Computed values

PBEsol predicts that Cd substituting for In in InAs [R-3m] (under +0.8% of biaxial strain in the (111) plane, 1 in 16) (remark: doubtful: the k-mesh, or the interpolation on it, may be too coarse) has a near-Fermi-level density of states (DOS, window half-width ≈ 0.4 eV) of 0.548 states/eV per atom.